Simulation summary

| Formula | Symmetry | Theory | Theoretical band gap [eV] |
|---|---|---|---|
| ordered Be3As0.5P1.5 | #164 | HSE06 | 1.49 |